{"formula": "ThBi", "sg": "P63/mmc", "xc": "SOGGA11", "θD from elastic constants [K]": 164.5}
{"formula": "nickel monoselenide", "sg": "Cmcm", "xc": "DFT-PBEsol", "θD from elastic constants [K]": 269.9}
{"formula": "lithium aluminum diselenide", "sg": "I4̄2d", "xc": "DFT-PBEsol", "θD from elastic constants [K]": 258.8}
{"formula": "Mg₄SSe₃", "sg": "Pmm2", "xc": "DFT-PBEsol", "θD from elastic constants [K]": 261.1}
{"formula": "Ca₃YNP₂", "sg": "Immm", "xc": "optPBE-vdW", "θD from elastic constants [K]": 469.5}
{"formula": "HfTa₂Cu₃Zn₆", "sg": "Cmm2", "xc": "DFT-PBEsol", "θD from elastic constants [K]": 307.3}
{"formula": "SrNbNO2", "sg": "P4mm", "xc": "PET-MAD-S 1.6 (machine-learned potential)", "θD from elastic constants [K]": 460.8}
{"formula": "Ga₄N₃P", "sg": "Amm2", "xc": "GFN1-xTB (tight binding)", "θD from elastic constants [K]": 398.6}
{"formula": "MoPt3", "sg": "Pmmn", "xc": "DFT-r2SCAN", "θD from elastic constants [K]": 319.1}
{"formula": "K₂TeCl₄I₂", "sg": "I4/m", "xc": "DFT-r2SCAN", "θD from elastic constants [K]": 127.6}
{"formula": "HfNF", "sg": "R3̄m", "xc": "DFT-PBEsol", "θD from elastic constants [K]": 378.1}
{"formula": "TiNbPd4", "sg": "C2/m", "xc": "DFT-PBEsol", "θD from elastic constants [K]": 345.6}
{"formula": "CsCoS₂", "sg": "R3m", "xc": "DFT-PBEsol", "θD from elastic constants [K]": 342.3}
{"formula": "BeZn3S2Se2", "sg": "R3m", "xc": "DFT-PBEsol", "θD from elastic constants [K]": 344.1}
{"formula": "V₃In", "sg": "P4/mmm", "xc": "rev-vdW-DF2", "θD from elastic constants [K]": 411.6}
{"formula": "Lu₂SiSe", "sg": "R3̄m", "xc": "DFT-PBEsol", "θD from elastic constants [K]": 270.3}
{"formula": "Ga₄AlAs₅", "sg": "I4̄", "xc": "MACE-MPA-0 (machine-learned potential)", "θD from elastic constants [K]": 307.4}
{"formula": "In2B2PSb3", "sg": "P-4m2", "xc": "DFT-r2SCAN", "θD from elastic constants [K]": 306.2}
{"formula": "disodium diselenide", "sg": "Cmce", "xc": "DFT-r2SCAN", "remark": "doubtful: it relaxed to a cell whose proportions differ from the given one's by over 8%", "θD from elastic constants [K]": 185.6}
{"formula": "Mg₂LaTaO₆", "sg": "R3", "xc": "DFT-PBEsol", "θD from elastic constants [K]": 455.5}
{"formula": "MoFeGa", "sg": "I4mm", "xc": "DFT-PBEsol", "remark": "doubtful", "θD from elastic constants [K]": 460.1}
{"formula": "Si₃C₂Ge", "sg": "Cm", "xc": "SevenNet-l3i5 (machine-learned potential)", "θD from elastic constants [K]": 532.4}
{"formula": "Ni₆GaAl₅", "sg": "Cmmm", "xc": "DFT-PBEsol", "θD from elastic constants [K]": 503.5}
{"formula": "Ca2Pt2Li", "sg": "Immm", "xc": "DFT-r2SCAN", "θD from elastic constants [K]": 245.6}